Within HSE, tetragonal AlCuCoRu (P4mm, #99) (+4.5% shear deformation between [001] and [110]) (remark: doubtful: the cells may be in different spin or electronic states, so their differences needn't come from the stated change) is found to have a density of states within about 0.2 eV of the Fermi energy of 0.343 states/eV per atom, a spin polarisation near the Fermi level of -42.60 % and a maximum local spin moment of 1.742 Bohr magnetons.